Calculated properties

## LaO6Sc3 (space group R3, No. 146)
PBEsol results
bulk elastic modulus: 159 GPa

## Sn2Te2Se, Br substituting for Se in a sheet, 1 in 7
HSE06 results
theoretical gap between the highest occupied and lowest unoccupied levels: 0.000 eV

## AgCu2Ru, (11-20)-cut slab, around 8 angstroms thick, outermost silver swapped out for platinum
HISS results
theoretical band gap: 0.0 eV

## CaCdI4 (space group C2/m, No. 12), freestanding sheet, 1-layer
r2SCAN+D3(BJ)+SOC results
electron band mass: 0.45 m_0

## Cu3Pd (space group P63/mmc, No. 194), (0001) face, 8.4 Å slab
r2SCAN results
E_vac − E_F: 4.8 eV

## hexagonal GaTe, Zn at the Te position, site fraction 1/16
r2SCAN+D3(BJ) results
a: 4.064 angstrom
unit cell dimension c: 16.92 angstrom
mean dopant–neighbour distance over the 3 closest atoms: 2.491 angstrom
per-atom volume change ΔV/V_0: -0.736 %

## Cr2O6SnZn (space group R3, No. 146)
r2SCAN results
a: 5.137 angstrom
unit cell dimension c: 13.73 angstrom

## Pb3Zr5 (space group P63/mcm, No. 193), neutral H at an interstitial site, 32-site supercell
r2SCAN+SOC results
DOS near E_F (about ±0.4 eV): 0.693 states/eV per atom

## Zr4Ru7Si6 (space group Im-3m), neutral Si-on-Ru antisite (12-fold site), 34-atom cell, from the pure elements
r2SCAN results
E_f: -0.6 eV

## Ca5O6Zn (space group C2/m, No. 12), (010) face, 5.0 Å slab
HISS results
theoretical minimum direct energy gap: 2.669 eV

## AsRhSc (space group P-62m, No. 189), (10-10) face, 17.0 Å slab
HSE06 results
E_vac − E_F: 3.5 eV

## Ni2Si3V (space group R3m, No. 160), As at the Si position (site 2 of 3), site fraction 1/12
HSE06 results
energy of substitution: 0.7 eV

## AlLa3O (space group Pm-3m, No. 221), N at the O position, site fraction 1/8
OFR2 results
remark: doubtful: it includes the strain energy of another functional's geometry
energy of substitution: 2.6 eV

## Hf2TiVN4 (space group R-3m)
HSE06 results
theoretical band gap: 0.0 eV

## SnSi3CGe3 (space group Amm2), Bi substituting for Si (4-fold site), 1 in 12
HSE06 results
DOS near E_F (about ±0.4 eV): 0.210 states/eV per atom

## Ga3TaV4 (space group Immm, No. 71)
HISS results
theoretical band gap: 0.0 eV